Relaxed structures from a DFT study of the solute Ru on the (111) surface of Rh (Fm-3m); unreconstructed, with the B step (close-packed, with a triangular microfacet), on the vicinal (332) surface with terraces 12.3 Å wide, one Ru per 8.0 Å of step

They can include metastable forms, forms that only their symmetry keeps from distorting, and reference structures, such as a clean host or a free molecule. Many lattices were held, and may come from another functional.

A slab (80 Rh and 1 Ru atoms), relaxed in PBEsol with the first 39 atoms held:
81
Lattice="8.0059 0 0 0 12.5169 0 0 0 24.5" pbc="T T F"
Rh 1.334 7.965 5.52
Rh 4.003 7.965 5.52
Rh 6.672 7.965 5.52
Rh 0 10.241 5.922
Rh 2.669 10.241 5.922
Rh 5.337 10.241 5.922
Rh 1.334 0 6.325
Rh 4.003 0 6.325
Rh 6.672 0 6.325
Rh 0 2.276 6.727
Rh 2.669 2.276 6.727
Rh 5.337 2.276 6.727
Rh 1.334 4.552 7.129
Rh 4.003 4.552 7.129
Rh 6.672 4.552 7.129
Rh 0 6.827 7.532
Rh 2.669 6.827 7.532
Rh 5.337 6.827 7.532
Rh 1.334 9.103 7.934
Rh 4.003 9.103 7.934
Rh 6.672 9.103 7.934
Rh 0 11.379 8.336
Rh 2.669 11.379 8.336
Rh 5.337 11.379 8.336
Rh 1.334 1.138 8.738
Rh 4.003 1.138 8.738
Rh 6.672 1.138 8.738
Rh 0 3.414 9.141
Rh 2.669 3.414 9.141
Rh 5.337 3.414 9.141
Rh 1.334 5.69 9.543
Rh 4.003 5.69 9.543
Rh 6.672 5.69 9.543
Rh 0 7.965 9.945
Rh 2.669 7.965 9.945
Rh 5.337 7.965 9.945
Rh 1.334 10.241 10.348
Rh 4.003 10.241 10.348
Rh 6.672 10.241 10.348
Rh 0 12.508 10.737
Rh 2.672 12.513 10.73
Rh 5.334 12.513 10.73
Rh 1.334 2.268 11.147
Rh 4.003 2.267 11.145
Rh 6.672 2.268 11.147
Rh 0 4.53 11.555
Rh 2.668 4.53 11.554
Rh 5.338 4.53 11.554
Rh 1.335 6.792 11.958
Rh 4.003 6.788 11.96
Rh 6.671 6.792 11.958
Rh 2.673 9.082 12.348
Rh 5.333 9.082 12.348
Rh 0 9.085 12.356
Rh 1.335 11.357 12.766
Rh 4.003 11.362 12.75
Rh 6.671 11.357 12.766
Rh 0 1.114 13.128
Rh 2.67 1.111 13.126
Rh 5.336 1.111 13.126
Rh 1.335 3.401 13.539
Rh 4.003 3.398 13.537
Rh 6.671 3.401 13.539
Rh 0 5.724 14.013
Rh 2.671 5.716 14.01
Rh 5.335 5.716 14.01
Rh 1.328 7.986 14.338
Rh 4.003 7.978 14.333
Rh 6.678 7.986 14.338
Ru 0 10.244 14.662
Rh 2.645 10.228 14.726
Rh 5.361 10.228 14.726
Rh 1.326 12.504 15.116
Rh 4.003 12.512 15.113
Rh 6.68 12.504 15.116
Rh 0 2.239 15.503
Rh 2.667 2.246 15.504
Rh 5.339 2.246 15.504
Rh 1.334 4.458 15.859
Rh 4.003 4.454 15.861
Rh 6.672 4.458 15.859

A slab (80 Rh and 1 Ru atoms), relaxed in PBEsol with the first 39 atoms held:
81
Lattice="8.0059 0 0 0 12.5169 0 0 0 24.5" pbc="T T F"
Rh 1.334 7.965 5.52
Rh 4.003 7.965 5.52
Rh 6.672 7.965 5.52
Rh 0 10.241 5.922
Rh 2.669 10.241 5.922
Rh 5.337 10.241 5.922
Rh 1.334 0 6.325
Rh 4.003 0 6.325
Rh 6.672 0 6.325
Rh 0 2.276 6.727
Rh 2.669 2.276 6.727
Rh 5.337 2.276 6.727
Rh 1.334 4.552 7.129
Rh 4.003 4.552 7.129
Rh 6.672 4.552 7.129
Rh 0 6.827 7.532
Rh 2.669 6.827 7.532
Rh 5.337 6.827 7.532
Rh 1.334 9.103 7.934
Rh 4.003 9.103 7.934
Rh 6.672 9.103 7.934
Rh 0 11.379 8.336
Rh 2.669 11.379 8.336
Rh 5.337 11.379 8.336
Rh 1.334 1.138 8.738
Rh 4.003 1.138 8.738
Rh 6.672 1.138 8.738
Rh 0 3.414 9.141
Rh 2.669 3.414 9.141
Rh 5.337 3.414 9.141
Rh 1.334 5.69 9.543
Rh 4.003 5.69 9.543
Rh 6.672 5.69 9.543
Rh 0 7.965 9.945
Rh 2.669 7.965 9.945
Rh 5.337 7.965 9.945
Rh 1.334 10.241 10.348
Rh 4.003 10.241 10.348
Rh 6.672 10.241 10.348
Rh 0 12.512 10.735
Rh 2.669 12.51 10.736
Rh 5.337 12.51 10.736
Rh 1.334 2.271 11.147
Rh 4.003 2.268 11.148
Rh 6.672 2.271 11.147
Rh 0 4.539 11.568
Rh 2.671 4.528 11.552
Rh 5.334 4.528 11.552
Rh 1.329 6.787 11.963
Rh 4.003 6.789 11.958
Rh 6.677 6.787 11.963
Rh 0 9.086 12.344
Rh 2.669 9.08 12.348
Rh 5.337 9.08 12.348
Rh 4.003 11.357 12.75
Rh 1.335 11.361 12.751
Rh 6.67 11.361 12.751
Rh 0 1.112 13.129
Rh 2.67 1.108 13.125
Rh 5.336 1.108 13.125
Rh 1.33 3.408 13.542
Rh 4.003 3.404 13.537
Rh 6.676 3.408 13.542
Ru 0 5.703 13.994
Rh 2.652 5.718 14.003
Rh 5.354 5.718 14.003
Rh 1.32 7.952 14.33
Rh 4.003 7.967 14.328
Rh 6.686 7.952 14.33
Rh 0 10.229 14.712
Rh 2.672 10.236 14.719
Rh 5.334 10.236 14.719
Rh 1.334 0.006 15.114
Rh 4.003 0.001 15.112
Rh 6.672 0.006 15.114
Rh 0 2.249 15.512
Rh 2.671 2.249 15.499
Rh 5.335 2.249 15.499
Rh 1.321 4.484 15.852
Rh 4.003 4.463 15.852
Rh 6.685 4.484 15.852

A slab (80 Rh and 1 Ru atoms), relaxed in PBEsol with the first 39 atoms held:
81
Lattice="8.0059 0 0 0 12.5169 0 0 0 24.5" pbc="T T F"
Rh 1.334 7.965 5.52
Rh 4.003 7.965 5.52
Rh 6.672 7.965 5.52
Rh 0 10.241 5.922
Rh 2.669 10.241 5.922
Rh 5.337 10.241 5.922
Rh 1.334 0 6.325
Rh 4.003 0 6.325
Rh 6.672 0 6.325
Rh 0 2.276 6.727
Rh 2.669 2.276 6.727
Rh 5.337 2.276 6.727
Rh 1.334 4.552 7.129
Rh 4.003 4.552 7.129
Rh 6.672 4.552 7.129
Rh 0 6.827 7.532
Rh 2.669 6.827 7.532
Rh 5.337 6.827 7.532
Rh 1.334 9.103 7.934
Rh 4.003 9.103 7.934
Rh 6.672 9.103 7.934
Rh 0 11.379 8.336
Rh 2.669 11.379 8.336
Rh 5.337 11.379 8.336
Rh 1.334 1.138 8.738
Rh 4.003 1.138 8.738
Rh 6.672 1.138 8.738
Rh 0 3.414 9.141
Rh 2.669 3.414 9.141
Rh 5.337 3.414 9.141
Rh 1.334 5.69 9.543
Rh 4.003 5.69 9.543
Rh 6.672 5.69 9.543
Rh 0 7.965 9.945
Rh 2.669 7.965 9.945
Rh 5.337 7.965 9.945
Rh 1.334 10.241 10.348
Rh 4.003 10.241 10.348
Rh 6.672 10.241 10.348
Rh 0 12.51 10.734
Rh 2.669 12.51 10.734
Rh 5.337 12.51 10.735
Rh 1.334 2.265 11.137
Rh 4.002 2.27 11.149
Rh 6.672 2.27 11.149
Rh 0 4.53 11.553
Rh 2.669 4.53 11.553
Rh 5.337 4.53 11.555
Rh 1.334 6.791 11.963
Rh 4.004 6.791 11.955
Rh 6.67 6.791 11.955
Rh 2.67 9.084 12.345
Rh 5.337 9.081 12.344
Rh 8.005 9.084 12.345
Rh 1.334 11.364 12.751
Rh 4.003 11.364 12.75
Rh 6.672 11.364 12.75
Rh 0 1.111 13.126
Rh 2.669 1.111 13.126
Rh 5.337 1.115 13.129
Rh 1.334 3.4 13.537
Rh 4.006 3.405 13.544
Rh 6.668 3.405 13.544
Rh 0.007 5.717 14.034
Rh 2.661 5.717 14.034
Rh 5.337 5.715 14.018
Rh 1.334 7.985 14.333
Rh 4.003 7.97 14.329
Rh 6.672 7.97 14.329
Rh 0.001 10.238 14.715
Rh 2.668 10.238 14.715
Rh 5.337 10.231 14.717
Rh 1.334 0.009 15.115
Rh 4.012 12.51 15.113
Rh 6.663 12.51 15.113
Rh 0.007 2.26 15.506
Rh 2.662 2.26 15.506
Rh 5.337 2.253 15.508
Ru 1.334 4.43 15.805
Rh 3.973 4.464 15.877
Rh 6.701 4.464 15.877

A slab (81 Rh and 1 Ru atoms, net moment 1 μB), relaxed in PBEsol with the first 39 atoms held:
82
Lattice="8.0059 0 0 0 12.5169 0 0 0 24.5" pbc="T T F"
Rh 1.334 7.965 5.52
Rh 4.003 7.965 5.52
Rh 6.672 7.965 5.52
Rh 0 10.241 5.922
Rh 2.669 10.241 5.922
Rh 5.337 10.241 5.922
Rh 1.334 0 6.325
Rh 4.003 0 6.325
Rh 6.672 0 6.325
Rh 0 2.276 6.727
Rh 2.669 2.276 6.727
Rh 5.337 2.276 6.727
Rh 1.334 4.552 7.129
Rh 4.003 4.552 7.129
Rh 6.672 4.552 7.129
Rh 0 6.827 7.532
Rh 2.669 6.827 7.532
Rh 5.337 6.827 7.532
Rh 1.334 9.103 7.934
Rh 4.003 9.103 7.934
Rh 6.672 9.103 7.934
Rh 0 11.379 8.336
Rh 2.669 11.379 8.336
Rh 5.337 11.379 8.336
Rh 1.334 1.138 8.738
Rh 4.003 1.138 8.738
Rh 6.672 1.138 8.738
Rh 0 3.414 9.141
Rh 2.669 3.414 9.141
Rh 5.337 3.414 9.141
Rh 1.334 5.69 9.543
Rh 4.003 5.69 9.543
Rh 6.672 5.69 9.543
Rh 0 7.965 9.945
Rh 2.669 7.965 9.945
Rh 5.337 7.965 9.945
Rh 1.334 10.241 10.348
Rh 4.003 10.241 10.348
Rh 6.672 10.241 10.348
Rh 2.669 12.504 10.736
Rh 5.34 12.505 10.739
Rh 8.003 12.505 10.739
Rh 1.335 2.262 11.138
Rh 4.002 2.262 11.138
Rh 6.672 2.263 11.146
Rh 2.669 4.52 11.545
Rh 5.341 4.526 11.553
Rh 8.002 4.526 11.553
Rh 1.332 6.797 11.945
Rh 4.005 6.797 11.945
Rh 6.672 6.792 11.949
Rh 0.01 9.074 12.355
Rh 2.669 9.073 12.362
Rh 5.327 9.074 12.355
Rh 1.338 11.359 12.757
Rh 3.999 11.359 12.757
Rh 6.672 11.35 12.755
Rh 2.669 1.111 13.132
Rh 5.339 1.113 13.14
Rh 8.005 1.113 13.14
Rh 1.33 3.386 13.524
Rh 4.007 3.386 13.524
Rh 6.672 3.393 13.54
Rh 2.669 5.674 13.919
Rh 5.356 5.716 13.984
Rh 7.987 5.716 13.984
Rh 6.672 7.971 14.326
Rh 1.32 7.95 14.433
Rh 4.017 7.95 14.433
Rh 0.008 10.232 14.719
Rh 2.669 10.241 14.739
Rh 5.33 10.232 14.719
Rh 1.335 0.022 15.122
Rh 4.003 0.022 15.122
Rh 6.672 12.49 15.121
Rh 0.001 2.27 15.509
Rh 2.669 2.284 15.506
Rh 5.336 2.27 15.509
Rh 6.672 4.479 15.856
Rh 1.325 4.577 15.877
Rh 4.012 4.577 15.877
Ru 2.669 6.692 16.166

A slab (81 Rh and 1 Ru atoms), relaxed in PBEsol with the first 39 atoms held:
82
Lattice="8.0059 0 0 0 12.5169 0 0 0 24.5" pbc="T T F"
Rh 1.334 7.965 5.52
Rh 4.003 7.965 5.52
Rh 6.672 7.965 5.52
Rh 0 10.241 5.922
Rh 2.669 10.241 5.922
Rh 5.337 10.241 5.922
Rh 1.334 0 6.325
Rh 4.003 0 6.325
Rh 6.672 0 6.325
Rh 0 2.276 6.727
Rh 2.669 2.276 6.727
Rh 5.337 2.276 6.727
Rh 1.334 4.552 7.129
Rh 4.003 4.552 7.129
Rh 6.672 4.552 7.129
Rh 0 6.827 7.532
Rh 2.669 6.827 7.532
Rh 5.337 6.827 7.532
Rh 1.334 9.103 7.934
Rh 4.003 9.103 7.934
Rh 6.672 9.103 7.934
Rh 0 11.379 8.336
Rh 2.669 11.379 8.336
Rh 5.337 11.379 8.336
Rh 1.334 1.138 8.738
Rh 4.003 1.138 8.738
Rh 6.672 1.138 8.738
Rh 0 3.414 9.141
Rh 2.669 3.414 9.141
Rh 5.337 3.414 9.141
Rh 1.334 5.69 9.543
Rh 4.003 5.69 9.543
Rh 6.672 5.69 9.543
Rh 0 7.965 9.945
Rh 2.669 7.965 9.945
Rh 5.337 7.965 9.945
Rh 1.334 10.241 10.348
Rh 4.003 10.241 10.348
Rh 6.672 10.241 10.348
Rh 5.337 0.001 10.722
Rh -0.001 12.509 10.744
Rh 2.669 12.509 10.744
Rh 1.334 2.269 11.144
Rh 4.008 2.277 11.141
Rh 6.667 2.277 11.141
Rh 0.002 4.526 11.547
Rh 2.666 4.526 11.547
Rh 5.337 4.527 11.547
Rh 1.334 6.794 11.959
Rh 4.004 6.786 11.951
Rh 6.67 6.786 11.951
Rh 0.006 9.083 12.346
Rh 2.663 9.083 12.346
Rh 5.337 9.083 12.342
Rh 4.001 11.363 12.749
Rh 6.673 11.363 12.749
Rh 1.334 11.358 12.8
Rh 0.001 1.111 13.129
Rh 2.668 1.111 13.129
Rh 5.337 1.106 13.128
Rh 1.334 3.401 13.532
Rh 4.003 3.4 13.533
Rh 6.672 3.4 13.533
Rh 2.672 5.706 14
Rh 5.337 5.709 13.992
Rh 8.002 5.706 14
Rh 4.003 7.937 14.324
Rh 6.671 7.937 14.324
Rh 1.334 7.953 14.336
Rh 5.337 10.231 14.731
Rh 2.802 10.148 14.754
Rh 7.872 10.148 14.754
Rh 4.006 0.01 15.126
Rh 6.668 0.01 15.126
Rh 1.334 0.146 15.196
Rh 2.687 2.275 15.513
Rh 5.337 2.262 15.505
Rh 7.988 2.275 15.513
Rh 1.334 4.481 15.852
Rh 4.003 4.475 15.862
Rh 6.671 4.475 15.862
Ru 1.334 10.717 16.469

A slab (81 Rh and 1 Ru atoms, net moment 0.8 μB), relaxed in PBEsol with the first 39 atoms held:
82
Lattice="8.0059 0 0 0 12.5169 0 0 0 24.5" pbc="T T F"
Rh 1.334 7.965 5.52
Rh 4.003 7.965 5.52
Rh 6.672 7.965 5.52
Rh 0 10.241 5.922
Rh 2.669 10.241 5.922
Rh 5.337 10.241 5.922
Rh 1.334 0 6.325
Rh 4.003 0 6.325
Rh 6.672 0 6.325
Rh 0 2.276 6.727
Rh 2.669 2.276 6.727
Rh 5.337 2.276 6.727
Rh 1.334 4.552 7.129
Rh 4.003 4.552 7.129
Rh 6.672 4.552 7.129
Rh 0 6.827 7.532
Rh 2.669 6.827 7.532
Rh 5.337 6.827 7.532
Rh 1.334 9.103 7.934
Rh 4.003 9.103 7.934
Rh 6.672 9.103 7.934
Rh 0 11.379 8.336
Rh 2.669 11.379 8.336
Rh 5.337 11.379 8.336
Rh 1.334 1.138 8.738
Rh 4.003 1.138 8.738
Rh 6.672 1.138 8.738
Rh 0 3.414 9.141
Rh 2.669 3.414 9.141
Rh 5.337 3.414 9.141
Rh 1.334 5.69 9.543
Rh 4.003 5.69 9.543
Rh 6.672 5.69 9.543
Rh 0 7.965 9.945
Rh 2.669 7.965 9.945
Rh 5.337 7.965 9.945
Rh 1.334 10.241 10.348
Rh 4.003 10.241 10.348
Rh 6.672 10.241 10.348
Rh 0 12.508 10.744
Rh 2.671 12.515 10.743
Rh 5.335 12.515 10.743
Rh 1.338 2.268 11.15
Rh 4.003 2.297 11.11
Rh 6.668 2.268 11.15
Rh 0 4.526 11.546
Rh 2.665 4.53 11.551
Rh 5.341 4.53 11.551
Rh 1.336 6.788 11.952
Rh 4.003 6.788 11.953
Rh 6.67 6.788 11.952
Rh 0 9.086 12.345
Rh 2.666 9.088 12.349
Rh 5.34 9.088 12.349
Rh 1.323 11.365 12.781
Rh 4.003 11.357 12.759
Rh 6.683 11.365 12.781
Rh 0 1.093 13.148
Rh 2.67 1.117 13.117
Rh 5.336 1.117 13.117
Rh 1.328 3.397 13.539
Rh 4.003 3.403 13.52
Rh 6.678 3.397 13.539
Rh 0 5.706 13.99
Rh 2.673 5.71 14.006
Rh 5.332 5.71 14.006
Rh 1.337 7.949 14.32
Rh 6.669 7.949 14.32
Rh 4.003 7.953 14.325
Rh 2.681 10.213 14.727
Rh 5.325 10.213 14.727
Rh 0 10.06 14.808
Rh 4.003 0.02 15.109
Rh 1.46 0.058 15.212
Rh 6.546 0.058 15.212
Rh 0 2.264 15.523
Rh 2.681 2.272 15.495
Rh 5.325 2.272 15.495
Rh 1.332 4.474 15.858
Rh 4.003 4.476 15.867
Rh 6.674 4.474 15.858
Ru 0 11.476 16.648
